Calculated properties

According to SCAN+rVV10, the (110) surface of cubic ZrRuRhGa [F-43m] (thickness t = 8.8 Å) has a work function of 4.27 eV.
At the LDA level, the (110) surface of MgHfPtZn [F-43m] (4.5 Å film) shows a work function of 3.72 eV.
At the PBEsol level, a (110)-oriented film of Zr2FeIn (about 9 Å thick, orientation given in the ordered crystal's axes, with tin in place of the outermost indium) shows a work function of 3.94 eV.
According to HSE06, a (001)-oriented film of Zr3Sn (around 10 angstroms thick, outermost tin swapped out for lead) has a work function of 4.10 eV.